First-principles data

BaCaAl4Se4Te4 (space group C222), -0.75% uniaxial strain along [010] by PET-OMAD-S (machine-learned potential) -> volume per atom 29.5 Å³/atom
rhombohedral Lu6MoO12 (space group R-3) by r²SCAN -> arithmetic mean of the Voigt and Reuss shear moduli 72.56 GPa, Hill-averaged Young's modulus 189.8 GPa, C11 254.6 GPa, C12 134.6 GPa, C13 102.0 GPa
MgCu5S3Te3 (space group P3m1) by HSE -> density of electronic states g(E) within roughly 0.4 eV on either side of the Fermi level 0.508 states/eV per atom
Lu6O3N2 (space group C2/m), +0.75% biaxial strain in the (100) plane by PET-MAD-S 1.6 (machine-learned potential) -> strain energy per atom 1.585 meV atom⁻¹, average in-plane stress (tensile positive) 2.267 GPa
Ca6SnSiO2 (space group P4/mmm), +2.4% biaxial strain in the (110) plane by r²SCAN -> volume per atom 22.5 Å³/atom
C16H4Cl4N4 (space group P-1), at 1.5 GPa by HSE06+D3 -> calculated Eg^dir 2.343 eV
HgSnBi2 (space group P42/mmc) by GGA-PBEsol -> volume per atom 27.5 Å³/atom
MoSi2-type Au2Al by GGA-PBEsol (remark: doubtful) -> cell parameter along the c axis 8.723 angstrom, avg. NN distance at the Au site (12 neighbors) 2.893 angstrom
CaMg2Ru (space group Cmcm) by r²SCAN -> density of electronic states g(E) within roughly 0.2 eV on either side of the Fermi level 0.470 states/eV per atom
Ga4TeSeS2, two-dimensional crystal, -1.5% uniaxial strain along a shortest lattice vector by MS2 -> hole eff. mass (directional harmonic avg.) 0.214 mₑ
VZrInAl (space group P4mm) by GGA-PBEsol -> volume per atom 17.6 Å³/atom
Ni2SnSb (space group P-6m2), +0.75% biaxial strain in the (11-20) plane by r²SCAN -> relative change in the (11-20) interplanar spacing -0.762 %
InAlSb2 (space group P63mc), on the lattice of GaAlSb2 by DFT-LDA -> density of electronic states g(E) within roughly 0.2 eV on either side of the Fermi level 0.366 states/eV per atom
ordered PbS0.5Se0.5 (space group P4mm) by DFT-LDA -> volume per atom 26.2 Å³/atom
Ni3B2 (space group Immm) by r²SCAN -> density of electronic states g(E) within roughly 0.2 eV on either side of the Fermi level 0.366 states/eV per atom
Cu2InSn (space group Cmmm) by GGA-PBEsol -> volume per atom 17.3 Å³/atom
Mo3Al2C (space group P4132), +3% biaxial strain in the (110) plane by TM -> density of electronic states g(E) within roughly 0.4 eV on either side of the Fermi level 0.642 states/eV per atom
TaNb3Co4P4 (space group Pm), +2.25% shear strain between [100] and [001] by GGA-PBEsol -> density of electronic states g(E) within roughly 0.4 eV on either side of the Fermi level 0.699 states/eV per atom, strain energy per atom 2.667 meV atom⁻¹, tangential stress 3.090 GPa
Ta4Mo (space group R-3m) by EAM (force field) -> C44 69.93 GPa, Poisson's ratio νH in the Hill approximation 0.330, longitudinal acoustic velocity (polycrystalline average) 4.436 km s⁻¹, polycrystalline shear wave velocity 2.232 km s⁻¹, Debye temperature from elastic constants 287.2 K
Ta2Ir5RuGe4 (space group I4/mmm) by vdW-DF2 (remark: doubtful: it includes the strain energy of another functional's geometry) -> formation energy 0.05 eV/atom
Co2AgCu3 (space group P4/mmm), on the lattice of Pt2AgCu3 by GGA-PBEsol -> density of electronic states g(E) within roughly 0.2 eV on either side of the Fermi level 1.086 states/eV per atom, spin polarization near EF -71.61 %, largest local magnetic moment (spin contribution) 1.677 μ_B
PbSn2Cd2Te5 (space group I4mm) by r²SCAN -> formation energy -0.35 eV/atom
Hf2Ti2Al3 (space group P6/mmm), -1.5% uniaxial strain along [1-100] by WC -> calculated band gap Eg 0.00 eV
MnGeSe4 (space group C2/m), on the lattice of MnGeS4 by rVV10 -> K0 87 GPa